{"compound": "2H-ZnSe", "method": "r2SCAN", "ω_max(Γ) of the simulation cell [1/cm]": 213.6}
{"compound": "Cd₂Cs₄SeS₃", "space_group": "Cm, #8", "method": "r2SCAN", "ω_max(Γ) of the simulation cell [1/cm]": 267.9, "ΔH_mix relative to Cs₂CdS₂ (Ibam) and Cs₂CdSe₂ (Ibam) [meV atom⁻¹]": 1.656}